Computed values

r2SCAN ΔSCF on r2SCAN+rVV10 geometries run on clean Co(0001), surface Co atom (bonded to 9 Co, and to C of the adsorbate; 0.1 Å above the adsorbate-free surface's top heavy atom; one of 3 alike) beside the adsorbed product of the step GaMe3 → GaMe2* + Me*, coverage 1.19 × 10¹⁴ cm⁻² (remark: its lab check passed, but had no case like this; the product may have lower forms; about the mean of a spin-split line) finished: binding energy offset of the cobalt 2p3/2 photoemission peak from the substrate's own peak = -0.06 eV, initial-state component of the Co 2p3/2 binding energy shift with respect to the substrate line = -0.11 eV, core-hole screening contribution to the Co 2p3/2 BE shift relative to the substrate signal = 0.05 eV